r2SCAN+rVV10 gives an As_O center (4-fold site) in monoclinic Ba2LaTaO6 [No. 12] (sublattice concentration 1/24) a cell spin magnetic moment of 1 μ_B and a maximum site-projected spin moment of 0.413 μ_B.

DFT (PBEsol) gives a P_Se center (5-fold site) in triclinic RbSnSe2S [No. 2] (sublattice concentration 1/12) a cell spin magnetic moment of 1 μ_B and a maximum site-projected spin moment of 0.307 μ_B.